BEEF-vdW predicts that triclinic Hf$_2$ZrSnS$_8$ (P1, no. 1) (remark: doubtful: it includes the strain energy of another functional's geometry) has an energy difference ΔE with respect to the P2 ordered configuration of -0.543 meV per atom.